Simulation summary

- SrPdSb (space group P6$_3$/mmc, hexagonal): r²SCAN heat of formation -1.01 eV atom⁻¹
- Zn$_4$N (space group Pm$\bar{3}$m, cubic): r2SCAN+rVV10 near-Fermi-level density of states (DOS, window half-width ≈ 0.4 eV) 0.299 states/eV per atom
- Cu2ZrSeS2 (space group Cm): SG4 mixing energy relative to Cu$_2$ZrS$_3$ and Cu$_2$ZrSe$_3$ in the C2/m structure 1.781 meV atom⁻¹
- Hf$_2$NbAs (space group P4/mmm, tetragonal): HSE06 calculated band gap 0.00 eV
- ordered Sn$_{0.25}$Ge$_{0.75}$ (space group R$\bar{3}$m, rhombohedral): SOGGA heat of formation 0.04 eV atom⁻¹
- TiTaGaC (space group P$\bar{3}$m1, trigonal), -3% biaxial strain in the (0001) plane: GGA-PBEsol (remark: without LO-TO splitting) top zone-centre optical mode 725 1/cm
- Sc$_3$Zn$_2$Ge (space group P$\bar{3}$m1, trigonal): AM05 heat of formation -0.54 eV atom⁻¹
- Pb$_4$SnTe$_5$ (space group Immm, orthorhombic): PET-OMat-S (machine-learned potential) mean atomic volume 35.0 Å^3/atom